SrMn$_2$F$_6$ (P$\bar{3}$1m, trigonal) by HSE06 => conduction-band effective mass 0.54 m_e